Ni6RhCu in Fmmm by DFT-r2SCAN -> Ni–Ni nearest-neighbor distance 2.42 Å, d_NN(Ni–Cu) 2.50 Å, d_NN(Rh–Cu) 2.51 Å
CrCo5 in C2/m, no. 12 by DFT-r2SCAN -> formation enthalpy 0.15 eV/atom
NaAgZn2Br6 in C2/c by r2SCAN+rVV10 -> energy separation ΔE to the next valence band 0.00 eV
Na2CeP2 in P-3m1 by DFT-r2SCAN -> V/N 23.8 Å3/atom
Sc2Pd2Ga3 in C2/m, no. 12 by DFT-r2SCAN -> n(Sc 3d) per atom summed over filled states 1.7, scandium 3d band centre (filled states only, Fermi level at zero) -1.89 eV, n(Pd 4d) per atom summed over filled states 9.2, palladium 4d band centre (filled states only, Fermi level at zero) -3.84 eV, n(Ga 4s) per atom summed over filled states 1.1, gallium 4s band centre (filled states only, Fermi level at zero) -6.97 eV
CaAgO2 in Pmma, no. 51 by DFT-r2SCAN -> V/N 13.3 Å3/atom
LaNi2Bi2 in P4/nmm, no. 129 by DFT-r2SCAN -> electric field gradient (EFG) V_zz at lanthanum nuclei 0.61 ×10²¹ V/m², quadrupole asymmetry parameter for lanthanum 0.00, absolute value of eQV_zz/h at the lanthanum nucleus 3.05 MHz, highest nuclear quadrupole resonance frequency of lanthanum 0.653 MHz
Ti2MnPt in P4/mmm, no. 123 by DFT-r2SCAN -> formation enthalpy -0.56 eV/atom